Computed values

1. amorphous InGaZnO4 of low density (4.75 g/cm³), O atom (neighbours Ga at 1.81 Å (which has 4 O), In at 2.12 Å (6 O), In at 2.15 Å (6 O); 1.58 Å from the defect) at an O vacancy (charge +2; the missing O was bonded to 3 In and 1 Ga; nearest metals In at 2.0 Å, Ga at 2.2 Å, In at 2.4 Å, In at 2.8 Å and Zn at 3.5 Å): r2SCAN with a full core hole (remark: such values missed their lab check; a learned potential made the glass) O K-edge NEXAFS onset shift referenced to the same atom without the defect -0.41 eV, O K-edge absorption centroid shift relative to the same atom without the defect 0.06 eV
2. amorphous In-Ga-Zn-O (In:Ga:Zn = 3:1:1), O atom (neighbours Zn at 2.06 Å (which has 4 O), In at 2.14 Å (6 O), In at 2.20 Å (5 O), In at 2.22 Å (5 O); 2.68 Å from the defect) at an O vacancy (charge +2; the missing O was bonded to 2 In and 2 Zn; nearest metals Zn at 2.2 Å, In at 2.5 Å, Zn at 2.6 Å, In at 2.7 Å and Zn at 3.6 Å): LAK with a full core hole on r2SCAN geometries (remark: such values missed their lab check; a learned potential made the glass) O K-edge NEXAFS onset shift referenced to the same atom without the defect -0.32 eV, O K-edge absorption centroid shift relative to the same atom without the defect -0.14 eV
3. Ga-Zn-O in the amorphous phase (Ga:Zn at. ratio 5:1), O atom (neighbours Ga at 1.80 Å (which has 4 O), Ga at 1.81 Å (4 O); 3.35 Å from the defect) at an O vacancy (charge 0; the missing O was bonded to 3 Ga; nearest metals Ga at 1.5 Å, Ga at 1.7 Å, Ga at 2.4 Å, Ga at 3.1 Å and Ga at 3.4 Å): r2SCAN with a full core hole (remark: such values missed their lab check; a learned potential made the glass) O K-edge NEXAFS onset shift referenced to the same atom without the defect -0.76 eV, O K-edge absorption centroid shift relative to the same atom without the defect -0.49 eV
4. Ga-Zn-O in the amorphous phase (Ga:Zn at. ratio 1:1), O atom (of a hydroxyl; neighbours Ga at 1.88 Å (which has 4 O), Zn at 2.00 Å (5 O); H at 0.966 Å; 0.97 Å from the defect) at interstitial H (charge +1; as a hydroxyl; nearest metals Ga at 2.4 Å, Zn at 2.4 Å, Ga at 3.0 Å, Zn at 3.1 Å and Zn at 3.5 Å): r2SCAN with half a core hole (remark: such values missed their lab check; a learned potential made the glass) O K-edge NEXAFS onset shift referenced to the same atom without the defect 1.27 eV, O K-edge absorption centroid shift relative to the same atom without the defect 1.13 eV